Si(001)–SiO2 interface, Si atom (bonded to 1 O at 1.68 Å and 3 Si at 2.33 to 2.58 Å; 1.4 Å from the defect's centre; 0.7 Å into the Si from the interface) at an O vacancy (charge 0; 0.3 Å into the Si from the interface) in a stack; HSE06 (remark: one small model of the interface); IAO atomic charge of silicon in the electronic ground state: 0.55 e